Simulation summary

RuAl in Pm-3m, adsorbed atomic F on the (110) surface, F at the step of the unreconstructed (5 4 -1) vicinal (step line [1-11], 10.9 Å terraces, 10.3 Å of step per F), neighbours 1 edge Al and 1 edge Ru by PBEsol → adsorbate height above the unrelaxed step edge (lower of 2 distinct values) 1.17 angstrom, height above the unrelaxed step edge, the higher of its 2 distinct values 1.26 angstrom, signed horizontal distance from the ideal, unrelaxed step edge (downhill positive) 0.60 angstrom, d_min(F-Al) 1.77 angstrom
Ru in P6_3/mmc, adsorbed atomic Si on the (0001) surface, unreconstructed, stepped (01-19) surface, average terrace width 10.5 Å, A and B steps alternating, at the close-packed B step (triangular microfacet), Si adsorbed at the step at one per 8.1 Å of step, bonded to 1 step-foot Ru, 2 terrace Ru and 2 upper-edge Ru by PBEsol → height relative to the unrelaxed step edge -0.30 angstrom, signed horizontal distance from the ideal, unrelaxed step edge (downhill positive) 2.11 angstrom, d_min(Si-Ru) 2.37 angstrom
Mo in Im-3m, solute Mg on the (110) surface, stepped (5 4 -1) surface without reconstruction, 11.5 Å terraces, step edges parallel to [1-11] and decorated with Mg adatoms 8.1 Å apart by PBEsol → height relative to the unrelaxed step edge 0.08 angstrom, signed horizontal distance from the ideal, unrelaxed step edge (downhill positive) 2.61 angstrom, d_min(Mg-Mo) 2.78 angstrom
Ir in Fm-3m, solute Al on the (111) surface, Al adsorbed against a close-packed step (type B, triangular microfacet), adatom spacing 8.1 Å along the step, unreconstructed vicinal (332) with 12.5 Å terraces by PBEsol → height relative to the unrelaxed step edge -0.21 angstrom, signed horizontal distance from the ideal, unrelaxed step edge (downhill positive) 2.14 angstrom, d_min(Al-Ir) 2.47 angstrom